{"formula": "few-layer MoSe2 (N = 4, stacking order AbA BcB AbA BcB)", "case": "stacking order: bottom → top, anions: uppercase, applied field: D/ε0 out of plane, positive direction: up, geometry: fixed", "xc": "HSE06 on r2SCAN+rVV10 geometries", "remark": "not checked against measurements", "out-of-plane electronic polarizability per area over ε0 (slope of the potential step against the field) [Å]": 22.15}
{"formula": "3L MoS2 (AbA-BcB-CaC)", "case": "stacking order: bottom → top, anions: uppercase, applied field: D/ε0 out of plane, positive direction: up, geometry: fixed", "xc": "LDA", "remark": "not checked against measurements", "out-of-plane electronic polarizability per area over ε0 (slope of the potential step against the field) [Å]": 15.61}
{"formula": "a 3-layer stack of WSe2 in AbA CaC AbA stacking", "case": "sites lettered from the bottom, anions in capitals, in an applied vertical field D/ε0, positive upward, atoms held fixed", "xc": "HSE06 on r2SCAN+rVV10 geometries", "remark": "not checked against measurements", "out-of-plane electronic polarizability per area over ε0 (slope of the potential step against the field) [Å]": 16.50}
{"formula": "0°-aligned heterobilayer with a MoS2 bottom layer, a WS2 top layer and the stacking sequence AbA CaC", "case": "site labels in bottom-up order, uppercase anions, strained to be commensurate, applied vertical displacement field given as D/ε0, D > 0 upward, clamped-ion approximation", "xc": "rev-vdW-DF2", "remark": "not checked against measurements", "out-of-plane electronic polarizability per area over ε0 (slope of the potential step against the field) [Å]": 10.41}